Simulation summary

Q: What does r2SCAN+rVV10 give for thallium lanthanum titanium sulfide (TlLaTiS$_4$) (P2$_1$/m)?
A: The Tl-site V$_{zz}$ is 3.41 ×10²¹ V/m², the Tl quadrupolar asymmetry parameter η$_Q$ is 0.87, the La-site V$_{zz}$ is 9.64 ×10²¹ V/m², the La quadrupolar asymmetry parameter η$_Q$ is 0.45, the magnitude of the La quadrupole coupling constant is 48.0 MHz and the highest La NQR frequency is 10.1 MHz.

Task: estimate the r2SCAN result for yttrium bismuth plutonium oxide (YBiPuO$_2$) (I4mm).
Answer: O-site V$_{zz}$ -0.58 ×10²¹ V/m², O quadrupolar asymmetry parameter η$_Q$ 0.69, magnitude of the O quadrupole coupling constant 0.361 MHz and highest O NQR frequency 0.101 MHz

Task: estimate the r2SCAN result for intermetallic Sr$_3$LaZn$_4$ (P4/mmm).
Answer: La-site V$_{zz}$ 4.41 ×10²¹ V/m², La quadrupolar asymmetry parameter η$_Q$ 0.00, magnitude of the La quadrupole coupling constant 22.0 MHz and highest La NQR frequency 4.71 MHz

Task: estimate the r2SCAN result for intermetallic Y$_2$ZnAl$_2$ (C2/m).
Answer: Zn-site V$_{zz}$ 3.38 ×10²¹ V/m², Zn quadrupolar asymmetry parameter η$_Q$ 0.41, magnitude of the Zn quadrupole coupling constant 9.96 MHz and highest Zn NQR frequency 2.90 MHz

Task: estimate the r2SCAN result for K$_2$Th(BO$_3$)$_2$ (R$\bar{3}$m).
Answer: O-site V$_{zz}$ -5.44 ×10²¹ V/m², O quadrupolar asymmetry parameter η$_Q$ 0.83, magnitude of the O quadrupole coupling constant 3.37 MHz and highest O NQR frequency 0.917 MHz

Task: estimate the r2SCAN result for Rh5SnAs (P4/mmm).
Answer: Sn-site V$_{zz}$ -3.28 ×10²¹ V/m², Sn quadrupolar asymmetry parameter η$_Q$ 0.00, As-site V$_{zz}$ 5.07 ×10²¹ V/m², As quadrupolar asymmetry parameter η$_Q$ 0.00, magnitude of the As quadrupole coupling constant 38.2 MHz and highest As NQR frequency 19.1 MHz

Task: estimate the r2SCAN result for scandium iron indium germanide (Sc$_3$FeIn$_3$Ge$_2$) (P$\bar{6}$2m).
Answer: Sc-site V$_{zz}$ -0.91 ×10²¹ V/m², Sc quadrupolar asymmetry parameter η$_Q$ 0.63, magnitude of the Sc quadrupole coupling constant 4.86 MHz, highest Sc NQR frequency 0.998 MHz, Fe-site V$_{zz}$ 1.77 ×10²¹ V/m² and Fe quadrupolar asymmetry parameter η$_Q$ 0.16

Task: estimate the r2SCAN result for intermetallic Ti$_3$Ni$_2$Al$_3$ (P$\bar{6}$2m).
Answer: Ti-site V$_{zz}$ 2.77 ×10²¹ V/m², Ti quadrupolar asymmetry parameter η$_Q$ 0.26, magnitude of the Ti quadrupole coupling constant 16.5 MHz, highest Ti NQR frequency 3.52 MHz, Ni-site V$_{zz}$ 2.37 ×10²¹ V/m² and Ni quadrupolar asymmetry parameter η$_Q$ 0.00